Simulation summary

Compound & Symmetry & Theory & Sb EFG V$_{zz}$ [10²¹ V/m²] & EFG asymmetry parameter η at Sb & max ν$_{NQR}$(¹²¹Sb) [MHz] \\
\hline
SrSbH & P4/nmm & r2SCAN+rVV10 & -43.52 & 0.00 & 171.4 \\
CsSb$_{2}$ & C2/m, No. 12 & r2SCAN+rVV10 & -52.62 & 0.17 & 206.03 \\
NaPtSb & P6$_{3}$mc, No. 186 & r2SCAN+rVV10 & 24.26 & 0.00 & 95.6 \\
ZnSb2 & P42/mnm & r2SCAN+rVV10 & -33.29 & 0.56 & 124.33 \\